Calculated properties

According to DFT (r2SCAN), tetragonal Ir2HfAl (#139) has a real part of the dielectric function at 633 nm of 14 and an imaginary dielectric function ε_2(633 nm) of 11. According to DFT (r2SCAN), monoclinic Sc3PTe2 (#15) has an electric field gradient (EFG) V_zz at phosphorus nuclei of -1.19 ×10²¹ V/m² and a P quadrupolar asymmetry parameter η_Q of 0.25. According to DFT (r2SCAN), orthorhombic Sc3InAl (#63) has a number of electrons outside the atoms per formula unit of 0.45. At the DFT (r2SCAN) level, monoclinic Sc2Ni6Ga (#12) shows a density of states at the Fermi energy of 0.62 per eV per atom. According to r²SCAN+rVV10, tetragonal BaAl2Te4 (#97) has an electron mass m* in the basal (ab) plane of 0.34 m_e and an electron effective mass along [001] of 0.30 m_e. According to r²SCAN+rVV10, triclinic C11H8IN3O2 (#2) has an average C Bader charge of 0.31 e, an average H Bader charge of 0.23 e, an average O Bader charge of -1.24 e, an average N Bader charge of -0.99 e and an average I Bader charge of 0.21 e. According to r²SCAN+rVV10, La5Ge2Te2 (Cmce) has a worst-axis resistivity scaling figure of merit ρ_0 × λ of 42.3 ×10⁻¹⁶ Ω m². At the DFT (r2SCAN) level, monoclinic SrAuZn11 (#12) shows a reflectance at 450 nm of 72 %, a reflectance at 550 nm of 72 %, a reflectance at 633 nm of 72 % and a reflectance at 650 nm of 72 %. At the hybrid DFT (HSE06) level, ziesite (Cu2V2O7) shows a calculated minimum vertical gap between the valence and conduction bands of 3.71 eV. According to DFT (r2SCAN), rhombohedral Zr3Fe8Ir (#160) has a G-modulus of 86.2 GPa, a Young's modulus of elasticity of 219 GPa, a lateral contraction ratio ν of 0.27, a density ρ of 8.84 g/cc, a bulk modulus (K) of 158 GPa and an elastic anisotropy index Aᵁ of 0.08. According to DFT (r2SCAN), orthorhombic CoNiAs (#62) has an unscreened plasma frequency of 1.68 eV, a root-mean-square Fermi velocity of 2.08 ×10⁵ m/s, a ρ·λ of 40.2 ×10⁻¹⁶ Ω m², a lowest plasma frequency ω_p of 1.51 eV, a largest principal plasma frequency of 1.82 eV and a ρ_0λ along the best axis of 32.4 ×10⁻¹⁶ Ω m². According to r²SCAN+rVV10, C10H20Cl2N2O2Si2 (P21/c) has an average N Bader charge of -1.31 e, an average H Bader charge of 0.05 e, an average Si Bader charge of 2.93 e, an average C Bader charge of -0.01 e, an average O Bader charge of -1.31 e and an average Cl Bader charge of -0.79 e.